DFT results

cubic ZnSe, substitutional Ge impurity at the Zn site, total magnetization (μB): 1 for q = +1, 0 for q = 0
functional: DFT-r2SCAN
remark: such barriers missed their lab check, and real ones can be far lower
classical capture barrier from the configuration-coordinate curves (electron capture at charge +1): 0.19 eV
Marcus capture barrier (electron capture at charge +1): 0.20 eV
classical capture barrier from the configuration-coordinate curves (hole capture at charge 0): 0.29 eV
Marcus capture barrier (hole capture at charge 0): 0.19 eV

C-type Sc2O3, O monovacancy, total magnetization (μB): 1 for q = +1, 0 for q = 0
functional: DFT-HSE06
remark: such barriers missed their lab check, and real ones can be far lower
classical capture barrier from the configuration-coordinate curves (electron capture at charge +1): 0.14 eV
Marcus capture barrier (electron capture at charge +1): 0.11 eV

rutile SnO2 in P42/mnm, Os on Sn's site, net spin 2 μB at charge +2 and 3 μB at charge +1, in a metastable form at charge +2
functional: DD-r²SCAN
remark: such barriers missed their lab check, and real ones can be far lower
classical capture barrier from the configuration-coordinate curves (electron capture at charge +2): 0.97 eV
Marcus capture barrier (electron capture at charge +2): 1.18 eV
Marcus capture barrier (hole capture at charge +1): 0.01 eV

α-quartz SiO2 in P3221, vacancy–Sn complex (V_Si–Sn_Si), total spin moment of 1 μB in the -1 charge state and 0 μB in the -2 charge state, with a metastable structure in the -2 charge state
functional: HISS
remark: the same atoms are lower as another defect; it has rearranged away from the named sites; one vibration describes it poorly; the carrier changes its orbital on the way; from an extrapolated curve; such barriers missed their lab check, and real ones can be far lower
classical capture barrier from the configuration-coordinate curves (hole capture at charge -2): 1.31 eV